{"compound": "abstraction reaction SiH(CH3)3 + NH2 → SiH(CH2)(CH3)2 + NH3 in the gas phase", "method": "ωB97X-D3(BJ)", "ΔS‡ (298 K, 1 bar, doublet path, vs. separated reactants) [J/(mol K)]": -129.0, "zero-point energy correction to the activation enthalpy from separated reactants (doublet pathway) [kJ mol⁻¹]": -2.5}